First-principles data

Q: What does HSE06 give for Li2TiSiO5 [P4/nmm]?
A: The calculated minimum vertical gap between the valence and conduction bands is 5.62 eV.

Task: estimate the HSE06 result for Ba2O9SrY4 [No. 155].
Answer: calculated minimum vertical gap between the valence and conduction bands 5.45 eV